Calculated properties

the learned potential PET-OMATPES (at r2SCAN+rVV10's structures) run on CoNbTe2 (cobalt niobium telluride) (space group Cmce, #64) finished: MLIP formation energy = -0.379 eV atom⁻¹, energy in excess of the mixture or the other attempt from a machine-learned interatomic potential = 25 meV atom⁻¹, pressure predicted by a machine-learning interatomic potential for the DFT-relaxed cell = 1.5 GPa